Calculated properties

GePb2S4 (P21) by an optimally tuned hybrid (PBE-based) => tuned share of exact exchange at short range 25.9 %, spread of the Wannier function that it's tuned on 3.05 Å²
Ba2O6SrW (P21/c) by an optimally tuned hybrid (PBE-based) => tuned share of exact exchange at short range 22.8 %, spread of the Wannier function that it's tuned on 1.46 Å²
H4N4TcV (Pmma) by an optimally tuned hybrid (PBE-based) => tuned share of exact exchange at short range 8.3 %, spread of the Wannier function that it's tuned on 3.56 Å²
MgZnSi2P4 (C2) by an optimally tuned hybrid (PBE-based) => tuned share of exact exchange at short range 25.4 %, spread of the Wannier function that it's tuned on 2.74 Å²
GaLiPtTi (F-43m) by an optimally tuned hybrid (PBE-based) => tuned share of exact exchange at short range 11.3 %, spread of the Wannier function that it's tuned on 6.11 Å²
AlAs2Ga3Li2Te4 (Cm) by an optimally tuned hybrid (PBE-based) => tuned share of exact exchange at short range 35.4 %, spread of the Wannier function that it's tuned on 2.74 Å²
LiIn2GaAs2Se2 (P-4m2) by an optimally tuned hybrid (PBE-based) => tuned share of exact exchange at short range 25.7 %, spread of the Wannier function that it's tuned on 3.70 Å²
Cu3GeIn6Se12TeTl (R3) by an optimally tuned hybrid (PBE-based) => tuned share of exact exchange at short range 25.8 %, spread of the Wannier function that it's tuned on 0.99 Å²